{"formula": "cubic YOF", "sg": "F-43m", "xc": "PBEsol, at the ground state's structure", "estimated energy of the trivalent cerium 5d state below the bottom of the conduction band [eV]": 0.98}
{"formula": "TlCaI3", "sg": "Pnma", "xc": "PBEsol, at the ground state's structure", "estimated energy of the trivalent cerium 5d state below the bottom of the conduction band [eV]": 1.19}
{"formula": "KSrYF6", "sg": "P-6", "xc": "PBEsol, at the ground state's structure", "estimated energy of the trivalent cerium 5d state below the bottom of the conduction band [eV]": 0.27}
{"formula": "SrAl2Se4", "sg": "Cccm", "xc": "PBEsol, at the ground state's structure", "estimated energy of the trivalent cerium 5d state below the bottom of the conduction band [eV]": 1.39}
{"formula": "K3YSi2O7", "sg": "P63/mmc", "xc": "PBEsol, at the ground state's structure", "estimated energy of the trivalent cerium 5d state below the bottom of the conduction band [eV]": -0.12}